Simulation summary

We ran r2SCAN on NaAu7O4 in C2/m and found that its atomic volume is 17.9 Å^3/atom.